Simulation summary

| crystal | symmetry | functional | remark | computed bandgap energy [eV] |
|---|---|---|---|---|
| RbNa2MnH6 | #14 | HSE06 | - | 2.61 |
| Co2B2O5 | #2 | HSE06 | - | 4.52 |
| Sr2HfRuO6 | #87 | HSE06 | - | 0.77 |
| RbSrInBr6 | #163 | HSE06 | - | 4.10 |
| TlScGeCl6 | #149 | HSE06 | - | 4.06 |
| Cs2ScPu3O12 | R-3m | HSE06 | - | 2.48 |
| KWF6 | #2 | r2SCAN+U | - | 2.01 |
| CsKMgH4 | Cmcm | HSE06 | - | 3.97 |
| ZnGa4Al | C2/c | r2SCAN | - | 0.00 |
| Y6CuBi2 | #189 | r2SCAN+rVV10 | - | 0.00 |
| Ca2YAgSe4 | #10 | HSE06 | - | 1.61 |
| K4Ti2(PO4)F9 | #14 | HSE06 | - | 4.99 |
| MnSb4SeS6 | C2/m | HSE06 | - | 1.01 |
| PbSn(PO4)2 | #14 | HSE06 | - | 5.70 |
| RbK2Tl3Br6 | C2/m | HSE06 | - | 4.11 |
| VO(PO4) | C2/c | HSE06 | - | 2.36 |
| Sr3Pd2Ag4 | C2/m | r2SCAN | - | 0.00 |
| CuZnNiF6 | #102 | HSE06 | - | 4.07 |
| Na4PoSe | P4/mmm | HSE06 | - | 2.12 |
| β-Ca3Al2N4 | - | GW (G₀W₀@r2SCAN) | - | 4.42 |
| Ba6RhAs2I3 | C2/m | HSE06 | - | 1.95 |
| WMoCo2P4 | #187 | HSE06 | - | 0.00 |
| K4EuSi3O9 | #40 | r2SCAN | - | 0.11 |
| HgFePuO6 | #163 | r2SCAN+U | - | 1.02 |
| PdSnTe | #198 | HSE06 | - | 0.00 |
| RbVF4 | C2/c | HSE06 | - | 3.51 |
| Cs6Au2I2Cl | #12 | HSE06 | - | 0.00 |
| RbBa(BF4)F2 | #1 | HSE06 | - | 8.50 |
| Hg2Cr2O8·H2O | #15 | r2SCAN+rVV10 | - | 2.38 |
| Cs4Pr3BiS8 | #166 | HSE06 | 4f levels left out | 2.91 |
| LiAgNpO5 | #15 | HSE06 | - | 1.46 |
| Na3Cr2MoO6 | #12 | HSE06 | - | 3.14 |